{"formula": "amorphous ternary oxide containing gallium and zinc in a mole ratio of 1 to 2", "case": "H atom (neighbours Zn at 1.66 Å (which has 3 O), Zn at 1.70 Å (3 O); nearest O at 2.61 and 2.67 Å) at an O vacancy holding one H (charge -1; as H on metal; the missing O was bonded to 4 Zn; nearest metals Zn at 1.7 Å, Zn at 2.0 Å, Zn at 2.3 Å, Zn at 2.7 Å and Zn at 3.3 Å)", "xc": "r²SCAN", "remark": "such values missed their lab check, which had only other elements; a learned potential made the glass; it may ionize in a larger cell; metals trap two of the electrons, and in HSE06 such forms are almost never as stable as charge +1; includes a lasting rearrangement of the glass", "quadrupolar coupling C_Q(²H) [MHz]": 0.067, "EFG tensor asymmetry": 0.29}
{"formula": "gas-phase dissociation P(NH2)(NHtBu)2⁺ → P(NH2)(NHtBu) + NHtBu⁺ (rearranged)", "xc": "ωB97M-V//ωB97X-D3(BJ)", "remark": "not checked against measurements", "ΔE_diss(0 K) [eV]": 1.35}
{"formula": "Ga7AlAs8", "sg": "F-43m", "case": "Te on As's site, an ordered alloy, on the 16e site with 4 Ga neighbours at a mean 2.46 Å", "xc": "r2SCAN with HSE06 band edges", "remark": "a further charge may be stable; this method missed its lab check", "maximum stable charge state [e]": 1, "minimum stable charge state [e]": 0.00}
{"formula": "O interstitial close to the Si(001)/HfSiO4 interface", "case": "0.8 Å into the Si from interface 2, the lower (001) face of Si against HfSiO4, bonded to 2 Si at charge 0, bonded to 1 Hf + 1 Si at charge -2", "xc": "HSE", "remark": "one site in one model; one charge is only metastable; includes a wider rearrangement of the stack; the defect moves or rebonds away from this site; its depth differs with its charge; this method missed its lab check", "ε(0/-2) − E_VBM, Si [eV]": 1.25, "E_c − E(0/-2), Si [eV]": -0.12, "thermodynamic charge-state transition energy (0/-2) measured from the valence band top of amorphous HfSiO4 [eV]": 4.57, "E_C − E_t (0/-2, a-HfSiO4) [eV]": 1.32, "ε(-1/-2) − E_VBM, Si [eV]": -0.04, "E_c − E(-1/-2), Si [eV]": 1.17}